Simulation summary

r2SCAN+rVV10 predicts that an unsupported 6-cation-layer HfO2 (111) slab cleaved from the monoclinic P21/c phase (bare, 1 Si_Hf per 49 Å² cell, dopants in the second cation layer) (remark: this method missed its lab check) has a dopant segregation energy referenced to the film's central layers (negative when segregation is favoured) of -0.640 eV per Si. r2SCAN+rVV10 gives a freestanding (101)-oriented tetragonal ZrO2 (P42/nmc) thin film with a thickness of 6 cation layers (indexed on a 3.6 × 3.6 × 5.2 Å cell, with 2 H2O taken up on each face, doped with 1 Si for Zr per 45 Å² cell, dopants in the outermost cation layer) (remark: this method missed its lab check) a dopant segregation energy referenced to the film's central layers (negative when segregation is favoured) of -0.677 eV per Si.